Computed values

Crystal  System  Theory  Remark  Result
missing O atom near the interface of amorphous Al2O3 with amorphous InGa3Zn2O8  z = 5.2 Å into amorphous Al2O3, with z = 0 at interface 1  DFT-HSE06  one site in one model; one charge is only metastable; this method missed its lab check  Et − Ev (+1/0), a-InGa3Zn2O8 3.63 eV
O vacancy with 2 added F atoms near the amorphous HfO2/amorphous InGa3Zn2O8 interface  z = 2.0 Å into amorphous HfO2, with z = 0 at interface 1  DFT-HSE06  one site in one model; includes a wider rearrangement of the stack; this method missed its lab check  Et − Ev (+2/0), a-InGa3Zn2O8 1.74 eV